| formula | case | method | remark | result |
|---|---|---|---|---|
| bare In0.5Ga0.5As (110) substrate | surface Ga atom (bonded to 2 As, and to O of the adsorbate; 1.1 Å below the adsorbate-free surface's top heavy atom) beside reacted O3 (split into O2 (on As and Ga) and O (on As and Ga)), coverage 0.69 per nm² | r2SCAN ΔSCF on r2SCAN+rVV10 geometries | its lab check passed, but had no case like this; the alloy is an ordered stand-in; other products may be lower | core-level Ga 2p3/2 binding-energy shift (relative to the substrate's own line) 0.47 eV; initial-state part of the Ga 2p3/2 shift (relative to the substrate's own line) 0.17 eV; final-state (screening) part of the Ga 2p3/2 shift (relative to the substrate's own line) 0.30 eV |
| bare GaAs (110) substrate | surface Ga atom (bonded to 3 As, and to C of the adsorbate; 0.3 Å below the adsorbate-free surface's top heavy atom) beside intact adsorbed hexafluorobutadiene, coverage 0.74 per nm² | HSE06 ΔSCF on r2SCAN+rVV10 geometries | its lab check passed, but had no case like this | core-level Ga 2p3/2 binding-energy shift (relative to the substrate's own line) -0.12 eV |
| fluorinated β-Ga2O3(010) with 2.9 terminal and 8.7 bridging F per nm² | surface Ga atom (bonded to 3 F and 3 O; 1.5 Å below the adsorbate-free surface's top heavy atom) beside reacted HfCl4 (split into Cl3Hf (on F and Ga) and Cl (on Ga)), coverage 0.73 per nm² | r2SCAN ΔSCF on r2SCAN+rVV10 geometries | its lab check passed, but had no case like this; the surface is metastable, as it has a lower form; other products may be lower | core-level Ga 2p3/2 binding-energy shift (relative to the substrate's own line) -0.21 eV; initial-state part of the Ga 2p3/2 shift (relative to the substrate's own line) -0.73 eV; final-state (screening) part of the Ga 2p3/2 shift (relative to the substrate's own line) 0.52 eV |
| bare GaN (10-10) substrate | surface Ga atom (bonded to 3 N, and to O of the adsorbate; level with the adsorbate-free surface's top heavy atom; Ga-N 1.85 to 1.98 Å, Ga-adsorbate O 1.89 Å) beside reacted hexafluoroacetylacetone (enol) (split into C5HF6O2 (on Ga and N) and H (on N)), coverage 1.01 per nm² | PBEsol ΔSCF on r2SCAN+rVV10 geometries | its lab check passed, but had no case like this; other products may be lower | core-level Ga 2p3/2 binding-energy shift (relative to the substrate's own line) 0.03 eV |
| amorphous InGaZnO4 with 6.9 OH per nm² | surface Ga atom (bonded to 4 O, and to Cl of the adsorbate; 2.3 Å below the adsorbate-free surface's top heavy atom) beside the adsorbed product of the step O-H* + O-ZrCl3* → (O)2ZrCl2* + HCl (earlier: ZrCl4 binds at O-H and loses Cl as HCl), coverage 0.86 per nm² | PBEsol ΔSCF on r2SCAN+rVV10 geometries | its lab check passed, but had no case like this; one small patch, and a learned potential made the glass; the surface is metastable, as it has a lower form; the product may have lower forms | core-level Ga 2p3/2 binding-energy shift (relative to the substrate's own line) 0.37 eV |
| amorphous Si3N4 surface with F and NH densities of 4.3 and 4.3 nm⁻², respectively | Ga atom (bonded to 3 C, and to N of the surface) of intact adsorbed GaMe3, coverage 0.86 per nm² | PBEsol ΔSCF on r2SCAN+rVV10 geometries | not checked against measurements; one small patch, and a learned potential made the glass; the surface is metastable, as it has a lower form | core-level Ga 2p3/2 binding-energy shift (relative to Ga bonded to 3 C in gaseous GaMe3) -2.24 eV |